When BaIn2 in P4/nmm is calculated with PBE+D3, the bulk modulus is 29 GPa.

When Ga4Al4As7Sb in Pm is calculated with PET-OMAD-S (machine-learned potential), the bulk modulus is 63 GPa.

We ran SevenNet-l3i5 (machine-learned potential) on HfRu2IrO8 in P2/m and found that its bulk modulus is 251 GPa.

We ran PET-OMAD-S (machine-learned potential) on NbSiC2 in P3m1 and found that its bulk modulus is 197 GPa.